DFT (r2SCAN) predicts that TlAgCd2Se4 (thallium silver cadmium selenide) (Cm) has a mass density of 6.09 g/cm³, a formation energy with respect to competing phases of 20 meV per atom and an E_coh per atom of 2.64 eV atom⁻¹. DFT (r2SCAN) predicts that Y2B3 (yttrium boride) (Cmcm) has a magnetic moment of 0.00 μB per atom.